With HSE06, we obtain for LiAg2Ga3O6 (C2/m, #12) (remark: doubtful: the cell and its end members may not have kept one structure) an AgGaO2–LiGaO2 mixing energy (R-3m endmembers as reference) of 75.98 meV/atom.